Computed values

Q: What does DFT (PBE) give for HfTa2ZrSi4 (space group Pmm2) (-1% biaxial strain in the (001) plane)?
A: The mean atomic volume is 17.0 A^3/atom.

Q: What does DFT (PBE) give for NbGaBi (space group Cc)?
A: The density of states N(E) averaged over approximately EF ± 0.4 eV is 0.576 states/eV per atom.

Task: estimate the DFT (PBE) result for Lu6V6Cu16Al (space group I4/mmm).
Answer: mean atomic volume 15.8 A^3/atom

Q: What does PBE+D2 give for Al3PAsSb (space group #156)?
A: The harmonic average of the effective mass of holes over crystal directions is 0.242 m_0.

Q: What does mBJ give for InBN2 (space group #25)?
A: The calculated electronic band gap is 1.62 eV.

Task: estimate the revTPSS result for a sheet of ordered Ga2Se1.5Te1.5 (lattice fixed to that of Sb4Se3Te3) (remark: doubtful: a control may not isolate what it is meant to, or may not be quite as described).
Answer: electron band mass 0.18 m_0

Q: What does DFT (PBE) give for PbHgSSe (space group #156) (remark: doubtful: the gap is so narrow that the bands may be inverted)?
A: The electron band mass is 0.08 m_0.

Q: What does DFT (PBE) give for MnRuAs (space group #189) ((0001) biaxial strain, ε∥ = -3%, ε⊥ = 0)?
A: The magnetic moment per atom is 1.27 Bohr magnetons per atom.
In experiments on unstrained MnRuAs (Fe2P type, P-62m), the saturation moment per atom is 1.3 μB.